Crystal, System, Functional, Remark, Nuclear quadrupole coupling constant C_Q of ¹⁷O [MHz], EFG asymmetry parameter η
amorphous InGaZnO4, "O atom (bonded to 1 In, 1 Ga and 1 Zn; 2.97 Å from the defect) at interstitial H (charge -1; as a hydroxyl; nearest metals Zn at 2.5 Å, Zn at 2.5 Å, Ga at 2.7 Å, In at 2.9 Å and Ga at 3.0 Å)", r2SCAN, "such values missed their lab check; a learned potential made the glass; it may ionize in a larger cell; metals trap two of the electrons, and in HSE06 such forms are almost never as stable as charge +1", 5.03, 0.14